Computed values

- Pr2CN2O2 [P-3m1], +0.75% uniaxial strain along [11-20]: SevenNet-0 (machine-learned potential) atomic volume 16.4 Å3/atom